Task: estimate the DFT (LDA) result for SnSiO4 in Cmmm, No. 65 (under biaxial strain of -0.5% in the (001) plane).
Answer: lowest zone-centre optic mode frequency (negative when imaginary) 130.0 1/cm